DFT results

Formula	Case	Functional	Remark	Result
reaction of [Ni(H2O)6]²⁺ with CHN4⁻ in water to give [Ni(CHN4)(H2O)5]⁺ and H2O	ligand, in any protonation state: tetrazolate	r2SCAN-D4/SMD//B3LYP-D4 with no outer waters	the same calculation in ωB97M-V/SMD missed its lab check; the method's mean absolute error on like measurements is 8.8 log units	lg K for complex formation at 25 °C 8.2
[Ru(C9H6NO)(H2O)4]2+ in water	octahedral, doublet, ligand bound by 1 phenolic O and 1 ring N; ligand, in any protonation state: 8-hydroxyquinolinate	ωB97M-V/SMD//B3LYP-D4 with 12 explicit outer waters	-	total outer-water charge (IAO) 0.53 e